* bromine-exchanged hydroxylated α-Al2O3(0001) (15.3 bridging OH nm⁻², 5.1 nm⁻² of them replaced by Br), 1.37 nm² surface cell: HSE06//r2SCAN+rVV10 (remark: a rebuilt layer, which a real surface needn't reach) highest occupied energy level in the top half of the slab with respect to vacuum -7.97 eV, LUMO energy of the top half of the slab with respect to the vacuum level -2.48 eV
* β-Si3N4(0001) precovered with 6.0 F/nm² and 6.0 NH/nm², with 1.3 N/nm² each then replaced by 3 F, 1.50 nm² surface cell: HSE06//r2SCAN+rVV10 (remark: a rebuilt layer, which a real surface needn't reach) highest occupied energy level in the top half of the slab with respect to vacuum -7.37 eV, LUMO energy of the top half of the slab with respect to the vacuum level -1.11 eV
* initially clean a-InGaZnO4 after O → 2 Br exchange at 1.7 O sites per nm², 1.16 nm² surface cell: r2SCAN+rVV10 (remark: one patch of a glass that a learned potential made) highest occupied energy level in the top half of the slab with respect to vacuum -7.27 eV, LUMO energy of the top half of the slab with respect to the vacuum level -5.48 eV
* reconstructed fluorinated wurtzite ZnO(10-10) surface bearing F, after replacement of 4.5 O atoms per nm² with 2 F each, 1.34 nm² surface cell: HSE06//r2SCAN+rVV10 (remark: a rebuilt layer, which a real surface needn't reach) highest occupied energy level in the top half of the slab with respect to vacuum -8.46 eV, LUMO energy of the top half of the slab with respect to the vacuum level -5.06 eV
* F/AlN(10-10) with 8.6 F atoms nm⁻² adsorbed on the originally clean surface, 0.93 nm² surface cell: HSE06//r2SCAN+rVV10 (remark: a rebuilt layer, which a real surface needn't reach) highest occupied energy level in the top half of the slab with respect to vacuum -7.51 eV, LUMO energy of the top half of the slab with respect to the vacuum level -2.84 eV
* O-modified H:Si0.5Ge0.5(100)-(2×1) (6.5 O adsorbed per nm², initially one H per dimer atom), 1.23 nm² surface cell: HSE06//r2SCAN+rVV10 (remark: a rebuilt layer, which a real surface needn't reach; one random arrangement of the alloy; r2SCAN+rVV10 missed its lab check on level shifts) highest occupied energy level in the top half of the slab with respect to vacuum -5.53 eV, LUMO energy of the top half of the slab with respect to the vacuum level -3.40 eV
* initially bare GaN(10-10), after adsorbing 9.1 HF per nm², 0.99 nm² cell: r2SCAN+rVV10 (remark: a rebuilt layer, which a real surface needn't reach) highest occupied energy level in the top half of the slab with respect to vacuum -6.58 eV, LUMO energy of the top half of the slab with respect to the vacuum level -2.99 eV
* hydroxylated bixbyite In2O3(111), with 3.4 bridging OH per nm², after replacing 3.4 OH per nm² by Br, 1.78 nm² surface cell: HSE06//r2SCAN+rVV10 highest occupied energy level in the top half of the slab with respect to vacuum -8.05 eV, LUMO energy of the top half of the slab with respect to the vacuum level -5.21 eV